DFT results

formula	symmetry	system	method	result
2H-tungsten(IV) sulfide	-	scheme: MBD-FI, parts: layers	the tool for HSE06 with many-body dispersion	exfoliation energy in HSE06 without a dispersion term -4.3 meV/Å²
BiMnGaO5	#55	-	r²SCAN+U	volume 11.5 Å³/atom
YBi7Ti6O24	P1	-	r²SCAN with the gap of HSE06, with independent particles	film's extinction coefficient k at 633 nm 0.00; film's refractive index n at 633 nm 2.40
Ca3Zr2O7	Cmcm	-	r²SCAN+rVV10	density 4.24 g/cm³; energy above competing phases 66 meV/atom; cohesive energy 6.74 eV/atom
Ca2PbS3	#164	-	r²SCAN+rVV10	formation energy -1.86 eV/atom
Ge2ON2	Cmc21	(110) surface	r2SCAN	ionization energy 6.80 eV
Li2Mg4Si2Te	#164	-	HSE06+D3	calculated least direct gap 1.96 eV; density 2.67 g/cm³; energy above competing phases 39 meV/atom
HgBe4Te4	#160	-	HSE06	calculated least direct gap 2.41 eV
MgZnS2	P3m1	-	HSE06	net magnetic moment 0.00 μB/atom
zincblende lutetium(III) nitride	-	-	Meep, on r²SCAN with the gap of HSE06	efficiency of a flat lens's zone at 532 nm 60 %
Ag2ZnSiTe4	I-42m	temperature: 300	derived from AMSET without the carriers' screening of phonons (r²SCAN's bands fitted to HSE06's, with spin-orbit coupling), and from the phonons' Boltzmann equation (r²SCAN)	peak figure of merit with holes at 600 K for the lattice scaled from 300 K 0.67
ScW2B6	#166	-	r²SCAN, with independent particles	film's extinction coefficient k at 193 nm 1.88; film's refractive index n at 193 nm 2.14; thickness for an optical density of 3 at 193 nm 56 nm
GaSnNbO6	#82	gap: HSE06, wavelength: 193, period: 100, width: 30, height: 150	Meep, on r²SCAN with the gap of HSE06	wire-grid extinction ratio at 193 nm 36.4 dB; wire-grid transmittance at 193 nm 28 %
Ag2NOF7	P1	(110) surface	r²SCAN+rVV10	surface energy 0.21 J/m2
Pb2TeI2	#166	(0001)-oriented surface	r²SCAN+rVV10	surface energy 0.10 J/m2
Mg3B4O	#166	-	PBEsol	phonon-limited resistivity at 300 K 14.9 μΩ cm